Simulation summary

CeZnPb (P63/mmc) was studied in HSE06, where its calculated band gap equals 0.00 eV. In3PSb2 (#8) (at the lattice parameters of In3AsSb2) was studied in HSE06, where its calculated band gap equals 0.00 eV. Within r2SCAN, NaCuMnSe2 (#8) ((001) in-plane biaxial strain of -1.6%) is found to have a calculated band gap of 1.08 eV. Within rMS-RPBEl, MnTe2 (#166) is found to have a calculated band gap of 0.00 eV. Within r²SCAN+rVV10, MnAl6Sn2 (#189) is found to have a calculated band gap of 0.00 eV. Within LDA, Pd2Au3CuIn3 (#189) (at 5 GPa) is found to have a calculated band gap of 0.00 eV. Within HSE06, Cu4SiGeTe6 (#8) ((100) in-plane biaxial strain of -0.8%) is found to have a calculated band gap of 0.00 eV. Within LAK, Hf2GeSi2 (#127) is found to have a calculated band gap of 0.00 eV. Ti8PdAuZn2 (#139) was studied in LDA, where its calculated band gap equals 0.00 eV. C11H20N2O3 (#1) (at 2 GPa) was studied in r²SCAN+D3(BJ), where its calculated band gap equals 5.24 eV. BaSi7P10 (P1) (-1.6% biaxial strain in the (001) plane) was studied in PBE0, where its calculated band gap equals 1.92 eV. NaLu2NbO6 (#14) was studied in r2SCAN, where its calculated band gap equals 4.12 eV. Ni3AuSn2Sb (#8) was studied in PBEsol+DMFT, where its calculated band gap equals 0.00 eV. TaV3Ir2Co4 (#26) was studied in BEEF-vdW, where its calculated band gap equals 0.00 eV. Cd2Zn3Se3Te2 (#160) was studied in evGW@r²SCAN, where its calculated band gap equals 1.17 eV. Within PBEsol0, Ga4Al4Te3SeS4 (P3m1) (-3% uniaxial strain along [11-20]) is found to have a calculated band gap of 1.96 eV.